DFT results

CsRbSeO₄ (No. 164); r2SCAN meta-GGA; density: 4.13 g/cm³; energy above competing phases: 20 meV/atom; cohesive energy: 3.72 eV/atom